LAK on r2SCAN geometries predicts that an O atom (bonded to 2 Ga and 1 Zn; 3.73 Å from the defect) at interstitial H (charge -1; as a hydroxyl; nearest metals Ga at 2.5 Å, In at 2.8 Å, Zn at 3.1 Å, Ga at 3.2 Å and Zn at 5.4 Å) in low-density amorphous structure of InGaZnO$_4$ at 5.24 grams per cubic centimetre (remark: such values missed their lab check; a learned potential made the glass; it may ionize in a larger cell; metals trap two of the electrons, and in HSE06 such forms are almost never as stable as charge +1; includes a lasting rearrangement of the glass) has a quadrupole coupling C_Q of ¹⁷O of 4.95 MHz.